Computed values

Compound, Symmetry, Case, Theory, Remark, Result, experiment
trigonal Ta6Si2O11, P-3m1, -, HSE06, -, computed smallest direct gap 0.97 eV, -
orthorhombic LaB3O6, Pca21, -, DD-r2SCANH with spin-orbit coupling, -, computed band gap E_g 8.80 eV, -
tetragonal Ir2Al3, I4/mmm, (110)-oriented surface, r2SCAN, -, surface energy per unit area 1.05 J m-2, -
tetragonal Al2CrO6, P42/mnm, -, r2SCAN, -, mean atomic volume 9.0 Å³ per atom, -
tetragonal Nb2Pb2Te, P4/nmm, spin-orbit: if heavy, "Eliashberg theory (on r2SCAN's linear response, with PBEsol's spin-orbit correction)", -, "r2SCAN superconducting coherence length in the clean limit, including any spin-orbit correction 69 nm; electron–phonon coupling constant times mean square phonon energy (r2SCAN, including any spin–orbit correction) 156 meV²; thermodynamic critical magnetic field at 0 K 42 mT", -
CaPr3Zn2, P4/mmm, -, r2SCAN, 4f moments left out, highest magnetic moment on any atom 0.22 μ_B; volume magnetization μ_0M 0.00 T; unsigned degree of spin polarisation at E_F 0.00 %; energetic preference for ferromagnetism over the lowest-lying alternative ordering -12 meV per magnetic atom, -
monoclinic Be2CrTe3, P2/m, -, r2SCAN, -, D_calc 5.04 g/cm3; cohesive energy (E_coh) 3.35 eV per atom, -
trigonal CeLuO2S, P3m1, temperature: 300, "Boltzmann equation in PET-OMat, on a structure that the potential relaxed and DFT didn't", -, "mean lattice thermal conductivity κ_L at room temperature (BTE, machine learning potential) 6.43 W m⁻¹ K⁻¹; highest principal lattice thermal conductivity at room temperature from the Peierls–Boltzmann equation with a machine-learned force field 6.89 W m⁻¹ K⁻¹; κ_L along the lowest-κ direction at room temperature (MLIP, BTE) 5.51 W m⁻¹ K⁻¹; ratio of largest to smallest principal lattice thermal conductivity at room temperature from the phonon Boltzmann equation with a machine-learnt potential 1.25; mean lattice contribution to the thermal conductivity at room temperature with all elements monoisotopic (Boltzmann equation, machine-learnt potential) 6.44 W m⁻¹ K⁻¹; average fractional linewidth Γ/ω at room temperature from the phonon BTE with an ML potential 1.97 %", -
monoclinic Pa2Fe3Co, Cm, -, r2SCAN, -, compression modulus 122 GPa, -
tetragonal Na5(CN2)2(N3), I4/mmm, -, r2SCAN, -, low-frequency dielectric constant 6.6, -
hexagonal KF, P63/mmc, (11-24)-oriented surface, r2SCAN, -, E_vac − E_VBM 6.09 eV, KF (Fm-3m): ionisation energy = 10.44 eV (photoelectric threshold)
M'-YTaO4, P2/c, -, "r2SCAN with the gap of HSE06, with independent particles", -, "k (film, λ = 365 nm) 0.00; film n at 365 nm 2.13", -
monoclinic BiSn4PTe4, Cm, -, r2SCAN, -, enthalpy of formation -0.18 eV per atom, -
Mg2CuAgSb2, I-4c2, -, r2SCAN+rVV10, -, D_calc 6.20 g/cm3; formation energy with respect to competing phases 45 meV per atom; cohesive energy (E_coh) 3.01 eV per atom, -
monoclinic InTi2O5, P2/m, -, revTPSS, -, D_calc 4.52 g/cm3, -
tetragonal SrPbTi2O6, I4mm, -, r2SCAN+rVV10, -, enthalpy of formation -3.06 eV per atom, -
monoclinic LaSbS4, Pc, -, HSE06, -, computed smallest direct gap 1.05 eV; D_calc 4.69 g/cm3; formation energy with respect to competing phases 80 meV per atom, -
In2AlS4, Imma, -, r2SCAN+rVV10, -, enthalpy of formation -0.83 eV per atom, -
hexagonal Cs2KBi, P63/mmc, -, HSE06+D3, -, computed band gap E_g 0.56 eV, -
tetragonal La3Pd2O6, I4/mmm, -, r2SCAN, -, mean atomic volume 14.7 Å³ per atom, -
K8ScS4, F-43m, -, r2SCAN+rVV10, -, mean atomic volume 41.0 Å³ per atom, -
monoclinic BiAsO3, P21/m, -, HSE06, -, magnetic moment per atom 0.00 μB/atom, -
Pt3Cu2Al2, I4/mmm, -, PBEsol, -, magnetic moment per atom 0.00 μB/atom, -
tetragonal Cu3Zn2Ga, P4/mmm, -, G0W0 from r2SCAN, -, "G0W0 quasiparticle lifetime of electrons 2 eV above the Fermi level 25.8 fs; electron λ_inel (2 eV, G₀W₀) 26.8 nm; electron λ_inel (5 eV, G₀W₀) 5.5 nm; G0W0 hole lifetime at 2 eV 18.2 fs; inelastic mean free path (IMFP) of 2 eV holes from G₀W₀ 10.7 nm", -